| formula | system | theory | remark | result |
|---|---|---|---|---|
| Ga(NMe2)3 adsorbed on bare amorphous InGaZnO4 | not dissociated, surface concentration 0.86E14 cm-2 | r2SCAN+rVV10 | the gap nearly closes, so it's sensitive to the cell and method; one small patch, and a learned potential made the glass; a bond of the surface opens | shortest bond from adsorbate N to surface Zn 2.01 Å; shortest bond from adsorbate N to surface Ga 1.92 Å; shortest bond from adsorbate Ga to surface O 1.81 Å; largest change in Ga-N bond length on adsorption 0.229 Å; largest change in C-N bond length on adsorption 0.044 Å |
| SiH3(NiPr2) adsorbate on a fluorinated wurtzite-type ZnO(10-10) slab, 11.9 F atoms/nm² | not dissociated, surface concentration 0.75E14 cm-2 | r2SCAN+rVV10 | the surface is metastable, as it has a lower form; a bond of the surface opens | shortest bond from adsorbate N to surface Zn 2.06 Å; largest change in Si-N bond length on adsorption 0.093 Å; largest change in C-N bond length on adsorption 0.059 Å; largest change in Si-H bond length on adsorption -0.012 Å |